DFT results

WPd2 [Immm], neutral tungsten vacancy (V_W), 27-atom simulation cell, Pd-rich chemical potentials by r2SCAN-L (remark: doubtful: it includes the strain energy of another functional's geometry) -> defect formation energy 1.3 eV